Simulation summary

Compound & Symmetry & Functional & Result \\
\hline
Cs2CuAs & Cmcm, No. 63 & r2SCAN+rVV10 shifted to the HSE06 gap & refractive index in the long-wavelength limit 2.53; ion-clamped dielectric constant 6.40; n at 589 nm 3.10; long-wavelength Δn 0.278; birefringence at a wavelength of 589 nm 0.735; direct absorption edge (α = 1 μm⁻¹) 1.91 eV \\
Gd4N2Se3 & C2/m, No. 12 & DFT (r2SCAN) & average net Bader charge per Gd atom 1.87 e; average net Bader charge per N atom -1.74 e; average net Bader charge per Se atom -1.34 e \\
TlFe(AsO4)2 & I-4m2, No. 119 & r2SCAN+U & average net Bader charge per Tl atom 1.87 e; average net Bader charge per Fe atom 2.04 e; average net Bader charge per As atom 2.81 e; average net Bader charge per O atom -1.19 e \\
Co2Ni3Rh2 & C2/m & DFT (r2SCAN) & first-neighbor distance r(Co–Ni) 2.44 Å; first-neighbor distance r(Ni–Rh) 2.49 Å \\
Ag2ScAlSe4 & Pmn2_1, No. 31 & r2SCAN+rVV10 & incompressibility 47 GPa \\
Mg5Rh6Sn & Cmmm & DFT (r2SCAN) & absorption cross section per unit volume of a small sphere in water from 400 to 700 nm 22 μm²/μm³; absorption cross section per unit volume of a small sphere in water from 700 to 1350 nm 7.1 μm²/μm³ \\
Tl2UO2(PO4)2 & P-1 & DFT (r2SCAN) & V_zz(U) 89.8 ×10²¹ V/m²; (V_xx − V_yy)/V_zz at the U site 0.49 \\
PaHSeI & R3m, No. 160 & r2SCAN+rVV10 & magnitude of m_s(Pa) with SOC 0.69 Bohr magnetons; net spin magnetic moment including spin–orbit interaction 0.94 μB per formula unit \\
Hf4CuGa3 & Pmm2, No. 25 & DFT (r2SCAN) & unscreened free-electron (Drude) plasma energy 3.87 eV; minimum principal-axis bare plasma energy ħω_p,min 2.90 eV; position of the lowest plasmon resonance 15.46 eV; localised surface plasmon Q factor (−ε_1/ε_2) for 633 nm light 0.33; solar energy absorption of an opaque layer 46 %; daylight transmittance of a 10 nm film 42 % \\
YTiS3 & P21/c & DFT (r2SCAN) & formation energy -1.94 eV atom⁻¹ \\
La4InTe2Se & P2/m, No. 10 & r2SCAN+rVV10 & first-neighbor distance r(La–Se) 3.12 Å; first-neighbor distance r(La–In) 3.16 Å; first-neighbor distance r(La–Te) 3.23 Å \\
CdInO(AsO4) & C2/c & DFT (r2SCAN) & average net Bader charge per Cd atom 1.38 e; average net Bader charge per In atom 2.03 e; average net Bader charge per As atom 2.80 e; average net Bader charge per O atom -1.24 e \\
LaGaSe2 & Pmc21 & r2SCAN+rVV10 & formation energy -1.60 eV atom⁻¹ \\
La2CuAu & Amm2, No. 38 & DFT (r2SCAN) & spectral width of the indefinite-permittivity range 0.00 eV; ⟨ε_2^inter⟩ (800–2500 nm) 43 \\
NiZn6 & Cmcm & DFT (r2SCAN) & λ_dip (reflectance) 580 nm; R at the reflectance dip 61 % \\
Ce2AsI2 & P-3m1 & hybrid DFT (HSE06) & computed E_gap 0.00 eV \\
LaPTe & Pnma, No. 62 & hybrid DFT (HSE06) & computed smallest direct gap 1.14 eV; computed energy gap including spin-orbit interaction 0.85 eV; computed direct gap E_g,dir with spin-orbit coupling included 0.85 eV \\
NaCaBeF5 & C2/c, No. 15 & DFT (r2SCAN) & 2p orbital population per F atom (occupied states) 5.7; DOS-weighted average of E − E_VBM over occupied F 2p states -1.38 eV \\
Ra2ZnTeO6 & Fm-3m, No. 225 & r2SCAN shifted to the HSE06 gap & refractive index in the long-wavelength limit 2.04; ion-clamped dielectric constant 4.18; n at 589 nm 2.12; direct absorption edge (α = 1 μm⁻¹) 2.58 eV; computed absorption onset relative to the band gap 0.34 eV; direct absorption edge (α = 10 μm⁻¹) 5.06 eV \\
AuGeSb & C2, No. 5 & r2SCAN+rVV10 & solar energy absorption of an opaque layer 46 %; daylight transmittance of a 10 nm film 12 %; spectral width of the indefinite-permittivity range 0.00 eV; ⟨ε_2^inter⟩ (800–2500 nm) 15 \\
Cu2InAlSe2S2 & P1, No. 1 & DFT (r2SCAN) & bulk modulus divided by modulus of rigidity 2.49; longitudinal speed of sound 4.83 km s⁻¹; transverse elastic wave velocity v_t 2.47 km s⁻¹; v_m 2.77 km s⁻¹; Debye temperature 297 K; minimal lattice thermal conductivity (k_min) 0.71 W/m·K \\
V4AlSiC2 & P-6m2, No. 187 & DFT (r2SCAN) & elastic stiffness constant C11 342 GPa; elastic stiffness constant C12 95.9 GPa; elastic stiffness constant C13 143 GPa; elastic stiffness constant C33 344 GPa; elastic stiffness constant C44 176 GPa \\
La2RuAg & Fm-3m & DFT (r2SCAN) & absorption cross section per unit volume of a small sphere in water from 400 to 700 nm 14 μm²/μm³; absorption cross section per unit volume of a small sphere in water from 700 to 1350 nm 5.2 μm²/μm³ \\
C16H15N3O4 & P-1, No. 2 & r2SCAN+rVV10 & 2p orbital population per C atom (occupied states) 2.7; DOS-weighted average of E − E_VBM over occupied C 2p states -4.78 eV; 1s orbital population per H atom (occupied states) 0.7; DOS-weighted average of E − E_VBM over occupied H 1s states -5.76 eV; 2p orbital population per O atom (occupied states) 4.5; DOS-weighted average of E − E_VBM over occupied O 2p states -3.30 eV \\